{"compound": "Zn6TeS5", "space_group": "P31m", "method": "PET-OMat-S+D3(BJ) (machine-learned potential)", "elastic constant C44 [GPa]": 23.71, "Poisson's ratio (Hill average)": 0.316, "longitudinal speed of sound in a polycrystal [km/s]": 4.889, "transverse speed of sound in a polycrystal [km/s]": 2.536, "elastic Debye temperature [K]": 307.5}
{"compound": "TaNi4", "space_group": "I4/m", "method": "EAM (force field)", "elastic constant C44 [GPa]": 117.0, "Poisson's ratio (Hill average)": 0.322, "longitudinal speed of sound in a polycrystal [km/s]": 5.205, "transverse speed of sound in a polycrystal [km/s]": 2.667, "elastic Debye temperature [K]": 392.1}
{"compound": "MnRh2Cd4", "space_group": "P4/mmm", "method": "SevenNet-l3i5 (machine-learned potential)", "elastic constant C44 [GPa]": 40.81, "highest zone-centre vibration of the computed cell [cm⁻¹]": 185.2, "Poisson's ratio (Hill average)": 0.388, "longitudinal speed of sound in a polycrystal [km/s]": 3.625, "transverse speed of sound in a polycrystal [km/s]": 1.553, "elastic Debye temperature [K]": 195.6}
{"compound": "NaSbSe2", "space_group": "R-3m", "method": "PET-OMat-S (machine-learned potential)", "elastic constant C44 [GPa]": 19.12, "Poisson's ratio (Hill average)": 0.264, "longitudinal speed of sound in a polycrystal [km/s]": 3.635, "transverse speed of sound in a polycrystal [km/s]": 2.058, "elastic Debye temperature [K]": 228.7}
{"compound": "Hf2RhNi3Al2", "space_group": "P3m1", "method": "MACE-MPA-0 (machine-learned potential)", "elastic constant C44 [GPa]": 54.57, "Poisson's ratio (Hill average)": 0.328, "longitudinal speed of sound in a polycrystal [km/s]": 5.070, "transverse speed of sound in a polycrystal [km/s]": 2.565, "elastic Debye temperature [K]": 347.1}
{"compound": "TiMnIrNi", "space_group": "P42/mmc", "system": "on the lattice of TiMnIrRu", "method": "PBEsol", "elastic constant C44 [GPa]": 102.6, "largest spin moment on one atom [μB]": 3.473}
{"compound": "Ca2CoPt3", "space_group": "R-3m", "method": "MACE-MPA-0 (machine-learned potential)", "remark": "not the ground state", "elastic constant C44 [GPa]": 40.72, "Poisson's ratio (Hill average)": 0.302, "longitudinal speed of sound in a polycrystal [km/s]": 3.979, "transverse speed of sound in a polycrystal [km/s]": 2.120, "elastic Debye temperature [K]": 267.9}
{"compound": "Li4IrO4", "space_group": "I4/m", "method": "PBEsol", "remark": "not the ground state", "elastic constant C44 [GPa]": 31.36, "largest spin moment on one atom [μB]": 1.376, "Poisson's ratio (Hill average)": 0.319, "longitudinal speed of sound in a polycrystal [km/s]": 4.144, "transverse speed of sound in a polycrystal [km/s]": 2.136, "elastic Debye temperature [K]": 327.2}
{"compound": "CaCdO2", "space_group": "P4/mmm", "method": "MACE-MPA-0 (machine-learned potential)", "elastic constant C44 [GPa]": 54.14, "Poisson's ratio (Hill average)": 0.273, "longitudinal speed of sound in a polycrystal [km/s]": 5.689, "transverse speed of sound in a polycrystal [km/s]": 3.181, "elastic Debye temperature [K]": 439.4}
{"compound": "Cu2HgSiSe4", "space_group": "I-42m", "method": "WC", "elastic constant C44 [GPa]": 29.92, "Poisson's ratio (Hill average)": 0.373, "longitudinal speed of sound in a polycrystal [km/s]": 4.068, "transverse speed of sound in a polycrystal [km/s]": 1.833, "elastic Debye temperature [K]": 218.7}
{"compound": "Cs2LuScTe4", "space_group": "R-3m", "method": "SevenNet-0 (machine-learned potential)", "elastic constant C44 [GPa]": 9.28, "Poisson's ratio (Hill average)": 0.297, "longitudinal speed of sound in a polycrystal [km/s]": 2.612, "transverse speed of sound in a polycrystal [km/s]": 1.404, "elastic Debye temperature [K]": 138.8}
{"compound": "ZnHgSeTe", "space_group": "P3m1", "method": "PET-MAD-S 1.6 (machine-learned potential)", "elastic constant C44 [GPa]": 15.39, "Poisson's ratio (Hill average)": 0.330, "longitudinal speed of sound in a polycrystal [km/s]": 3.229, "transverse speed of sound in a polycrystal [km/s]": 1.627, "elastic Debye temperature [K]": 176.9}
{"compound": "CoPt2Cu2", "space_group": "P-3m1", "method": "EAM (force field)", "elastic constant C44 [GPa]": 46.09, "Poisson's ratio (Hill average)": 0.368, "longitudinal speed of sound in a polycrystal [km/s]": 3.928, "transverse speed of sound in a polycrystal [km/s]": 1.796, "elastic Debye temperature [K]": 259.3}
{"compound": "Cd4S2SeTe", "space_group": "P-4m2", "method": "PET-OMAD-S (machine-learned potential)", "elastic constant C44 [GPa]": 19.59, "Poisson's ratio (Hill average)": 0.372, "longitudinal speed of sound in a polycrystal [km/s]": 3.649, "transverse speed of sound in a polycrystal [km/s]": 1.648, "elastic Debye temperature [K]": 182.8}
{"compound": "SrCoCuZn", "space_group": "R3m", "system": "cell parameters taken from SrPdCuZn", "method": "PET-OMat-S (machine-learned potential)", "elastic constant C44 [GPa]": 10.58, "Poisson's ratio (Hill average)": 0.257, "longitudinal speed of sound in a polycrystal [km/s]": 3.351, "transverse speed of sound in a polycrystal [km/s]": 1.916, "elastic Debye temperature [K]": 226.1}
{"compound": "Al6P3AsSb2", "space_group": "P3m1", "system": "cell parameters taken from Ga6P3AsSb2", "method": "PBEsol", "elastic constant C44 [GPa]": 31.78, "Poisson's ratio (Hill average)": 0.285, "longitudinal speed of sound in a polycrystal [km/s]": 6.032, "transverse speed of sound in a polycrystal [km/s]": 3.304, "elastic Debye temperature [K]": 384.3}
{"compound": "Mo2CoNi2Si4", "space_group": "P3m1", "method": "PET-OMat-S (machine-learned potential)", "elastic constant C44 [GPa]": 89.74, "Poisson's ratio (Hill average)": 0.361, "longitudinal speed of sound in a polycrystal [km/s]": 6.193, "transverse speed of sound in a polycrystal [km/s]": 2.890, "elastic Debye temperature [K]": 401.2}
{"compound": "YRhC", "space_group": "P42/mmc", "system": "cell parameters taken from YCoC", "method": "PET-OMat-S (machine-learned potential)", "elastic constant C44 [GPa]": 41.40, "Poisson's ratio (Hill average)": 0.377, "longitudinal speed of sound in a polycrystal [km/s]": 6.101, "transverse speed of sound in a polycrystal [km/s]": 2.709, "elastic Debye temperature [K]": 368.1}
{"compound": "Fe2RuMn3Ni2", "space_group": "R3m", "method": "PET-OMat-S (machine-learned potential)", "elastic constant C44 [GPa]": 69.91, "Poisson's ratio (Hill average)": 0.238, "longitudinal speed of sound in a polycrystal [km/s]": 5.276, "transverse speed of sound in a polycrystal [km/s]": 3.092, "elastic Debye temperature [K]": 452.0}
{"compound": "Sn6H12N3OP", "space_group": "R3m", "method": "MACE-MPA-0+D3(BJ) (machine-learned potential)", "elastic constant C44 [GPa]": 4.27, "Poisson's ratio (Hill average)": 0.320}
{"compound": "Fe5Te4", "space_group": "I4/m", "method": "MACE-MPA-0 (machine-learned potential)", "elastic constant C44 [GPa]": 28.79, "Poisson's ratio (Hill average)": 0.290, "longitudinal speed of sound in a polycrystal [km/s]": 3.474, "transverse speed of sound in a polycrystal [km/s]": 1.890, "elastic Debye temperature [K]": 231.0}
{"compound": "Pb2Cd3Se3Te2", "space_group": "R3m", "method": "SevenNet-0 (machine-learned potential)", "elastic constant C44 [GPa]": 4.58, "Poisson's ratio (Hill average)": 0.399, "longitudinal speed of sound in a polycrystal [km/s]": 2.723, "transverse speed of sound in a polycrystal [km/s]": 1.117, "elastic Debye temperature [K]": 114.0}
{"compound": "In5Ga3N4As4", "space_group": "R3m", "method": "PET-MAD-S 1.6 (machine-learned potential)", "elastic constant C44 [GPa]": 32.91, "Poisson's ratio (Hill average)": 0.319, "Vickers hardness (empirical estimate) [GPa]": 5.393, "longitudinal speed of sound in a polycrystal [km/s]": 4.717, "transverse speed of sound in a polycrystal [km/s]": 2.432, "elastic Debye temperature [K]": 300.8}
{"compound": "CaScZn2Ge2", "space_group": "P-3m1", "method": "MACE-MPA-0 (machine-learned potential)", "elastic constant C44 [GPa]": 44.12, "Poisson's ratio (Hill average)": 0.231, "longitudinal speed of sound in a polycrystal [km/s]": 4.813, "transverse speed of sound in a polycrystal [km/s]": 2.847, "elastic Debye temperature [K]": 346.7}
{"compound": "Cs2MnFeC6N6", "space_group": "Fm-3m", "method": "PBEsol", "elastic constant C44 [GPa]": 9.27, "largest spin moment on one atom [μB]": 0.804, "Poisson's ratio (Hill average)": 0.339, "longitudinal speed of sound in a polycrystal [km/s]": 6.079, "transverse speed of sound in a polycrystal [km/s]": 3.000, "elastic Debye temperature [K]": 404.4}
{"compound": "Cr3Te4", "space_group": "R-3", "method": "r2SCAN", "elastic constant C44 [GPa]": 29.38, "Poisson's ratio (Hill average)": 0.328, "longitudinal speed of sound in a polycrystal [km/s]": 3.091, "transverse speed of sound in a polycrystal [km/s]": 1.564, "elastic Debye temperature [K]": 183.4}
{"compound": "IrPd", "space_group": "I41/amd", "method": "SevenNet-0 (machine-learned potential)", "elastic constant C44 [GPa]": 104.2, "Poisson's ratio (Hill average)": 0.395, "longitudinal speed of sound in a polycrystal [km/s]": 4.217, "transverse speed of sound in a polycrystal [km/s]": 1.758, "elastic Debye temperature [K]": 241.4}
{"compound": "CdHg4Se5", "space_group": "I-4", "method": "LDA", "elastic constant C44 [GPa]": 22.70, "Poisson's ratio (Hill average)": 0.402, "longitudinal speed of sound in a polycrystal [km/s]": 3.353, "transverse speed of sound in a polycrystal [km/s]": 1.358, "elastic Debye temperature [K]": 151.7}
{"compound": "Nb2MoIr", "space_group": "P4/mmm", "method": "PET-MAD-S 1.6 (machine-learned potential)", "elastic constant C44 [GPa]": 62.79, "Poisson's ratio (Hill average)": 0.346, "longitudinal speed of sound in a polycrystal [km/s]": 4.784, "transverse speed of sound in a polycrystal [km/s]": 2.321, "elastic Debye temperature [K]": 305.3}
{"compound": "TiBi2ScO6", "space_group": "R3", "method": "r2SCAN", "elastic constant C44 [GPa]": 59.41, "Poisson's ratio (Hill average)": 0.346, "longitudinal speed of sound in a polycrystal [km/s]": 4.788, "transverse speed of sound in a polycrystal [km/s]": 2.324, "elastic Debye temperature [K]": 331.5}
{"compound": "Pd2CuSn4", "space_group": "R-3m", "method": "PET-MAD-S 1.6 (machine-learned potential)", "elastic constant C44 [GPa]": 30.15, "Poisson's ratio (Hill average)": 0.371, "longitudinal speed of sound in a polycrystal [km/s]": 3.694, "transverse speed of sound in a polycrystal [km/s]": 1.674, "elastic Debye temperature [K]": 204.0}
{"compound": "Nb3Se4", "space_group": "P63/m", "method": "PET-OMat-S (machine-learned potential)", "elastic constant C44 [GPa]": 53.97, "Poisson's ratio (Hill average)": 0.257, "longitudinal speed of sound in a polycrystal [km/s]": 4.545, "transverse speed of sound in a polycrystal [km/s]": 2.598, "elastic Debye temperature [K]": 305.1}